DFT results

formula	system	theory	remark	interlayer distance between facing atomic planes [angstrom]
parallel heterobilayer of MgCl2 on PtSe2 with AbC AbC stacking	anion positions in capital letters, lowest plane first, strained to remove the lattice mismatch	rev-vdW-DF2	not checked against measurements; sensitive to the choice of valence shells	3.145
antiparallel bilayer of GaSe-type AlSe on GaSe in AbbA BaaB stacking	anion positions in capital letters, lowest plane first, strained to remove the lattice mismatch	optB86b-vdW	not checked against measurements; sensitive to the choice of valence shells	3.275